Calculated properties

Crystal, Method, Remark, Result
SiI3CH2CHCH2 adsorbed on Ni-terminated δ-Ni2Si(100) (axes b < a < c), rev-vdW-DF2, "some starts fell apart, so it may be short-lived", "d(C_ads–Ni_surf), shortest 2.06 angstrom; d(I_ads–Ni_surf), shortest 2.52 angstrom; maximum C-C bond length within the adsorbate 1.51 angstrom; internal C-Si bond length of the adsorbate 1.89 angstrom; d_max(Si-I) within the adsorbate 2.54 angstrom"
CH3C(C)CH adsorbed on NiAl(110) exposing both Al and Ni atoms, rev-vdW-DF2, -, "d(C_ads–Ni_surf), shortest 1.90 angstrom; d(C_ads–Al_surf), shortest 1.94 angstrom; maximum C-C bond length within the adsorbate 1.50 angstrom; internal C-H bond length of the adsorbate 1.10 angstrom"